First-principles data

LC-ωPBE-D3(BJ)/SMD//B3LYP-D4 run on reaction of HCl with AlF₂(H₂O)–OAl(OH)₂(H₂O) (model compound for Al₂O₃) that cleaves the Al–O linkage in aqueous solution, 3 extra explicit H2O, [preassociated etchant] = 1 M, via initial coordination of the entering group to the metal (remark: this method missed its lab check; the metal has fewer neighbors than in many solids, so may react far more easily than its film; the metal may hold too few waters; ωB97M-V's barriers on metals are below measured ones; forms with a further bridge, which can be much lower, were left out) finished: Gibbs energy barrier at 25 °C (largest rise from the reactants or any minimum reached first) = 58.7 kJ/mol, log10 of the Eyring rate per bond in s⁻¹ (25 °C, 1 mol/L of preassociated etchant) = 2.5
ωB97M-V/C-PCM//B3LYP-D4 run on reaction of HCl with InCl₂(H₂O)–OIn(OH)₂(H₂O) (model compound for In₂O₃) that cleaves the In–O linkage in aqueous solution, 3 extra explicit H2O, [preassociated etchant] = 1 M, via initial coordination of the entering group to the metal (remark: this method missed its lab check; the metal has fewer neighbors than in many solids, so may react far more easily than its film; the metal may hold too few waters; ωB97M-V's barriers on metals are below measured ones; forms with a further bridge, which can be much lower, were left out) finished: Gibbs energy barrier at 25 °C (largest rise from the reactants or any minimum reached first) = 48.8 kJ/mol, log10 of the Eyring rate per bond in s⁻¹ (25 °C, 1 mol/L of preassociated etchant) = 4.2
r2SCAN-D4/SMD//B3LYP-D4 run on SiH₃-H Si-H oxidation by H₂O₂ with HF, aqueous, 3 extra explicit water molecules, etchant 1 M with components pre-complexed, non-lowest alternative, multi-step oxidation (remark: this method missed its lab check) finished: Gibbs energy barrier at 25 °C (largest rise from the reactants or any minimum reached first) = 104.1 kJ/mol
ωB97M-V/C-PCM//B3LYP-D4 run on Si–O bond-breaking reaction of water with Si(OSiH₃)₃-OH (a cluster mimicking SiO₂) promoted by aqueous ethane-1,2-diamine, explicit solvation by 3 further H2O, 1 mol/L etchant, second pathway other than the lowest identified, proceeding associatively (remark: this method missed its lab check) finished: Gibbs energy barrier at 25 °C (largest rise from the reactants or any minimum reached first) = 55.1 kJ/mol
ωB97M-V/SMD//B3LYP-D4 run on breaking of the Si-N bond of the SiN_x model cluster Si(NHSiH₃)₂(NH₂)-NH₂ by the H₃PO₄/H₃O⁺ pair in water, 3 additional explicit water molecules, 1 M preassociated etchant, associative pathway (remark: this method missed its lab check; ωB97M-V's Si-N barriers are far below those from measured etch rates) finished: Gibbs energy barrier at 25 °C (largest rise from the reactants or any minimum reached first) = 24.7 kJ/mol, log10 of the Eyring rate per bond in s⁻¹ (25 °C, 1 mol/L of preassociated etchant) = 8.5
LC-ωPBE-D3(BJ)/SMD//B3LYP-D4 run on aqueous cleavage of the Si-Ge bond of SiH-Ge at a corner of a ten-atom cage cut from silicon and capped with H, as on a (111) face, with Si elsewhere (a cluster model of SiGe) by water, associative pathway in pure water, 3 extra explicit H2O (remark: this method missed its lab check; rough, as its top isn't a saddle; ωB97M-V's barriers for Ge and SiGe are far above those from measured etch rates) finished: Gibbs energy barrier at 25 °C (largest rise from the reactants or any minimum reached first) = 140.6 kJ/mol, log10 of the Eyring rate per bond in s⁻¹ (25 °C, in pure water) = -11.8
DLPNO-CCSD(T)/CBS//B3LYP-D4 plus ωB97M-V/SMD solvation run on the aqueous cleavage of the Si-C bond of Si(OH)F2-CH2SiH3 (a cluster model of SiC or SiCO) by two HF, 3 further explicit waters, etchant at 1 mol/L, its parts already together, associative path (remark: this method missed its lab check; B3LYP-D4 and ωB97M-V disagree, so the saddle may be misplaced) finished: Gibbs energy barrier at 25 °C (largest rise from the reactants or any minimum reached first) = 143.4 kJ/mol, log10 of the Eyring rate per bond in s⁻¹ (25 °C, 1 mol/L of preassociated etchant) = -12.3
r2SCAN-D4/SMD//B3LYP-D4 run on aqueous cleavage of the Si-O bond of Si(OH)2F-OH by F⁻ with NH4⁺, 3 additional explicit water molecules, 1 M preassociated etchant, associative pathway (remark: this method missed its lab check) finished: Gibbs energy barrier at 25 °C (largest rise from the reactants or any minimum reached first) = 46.6 kJ/mol, log10 of the Eyring rate per bond in s⁻¹ (25 °C, 1 mol/L of preassociated etchant) = 4.6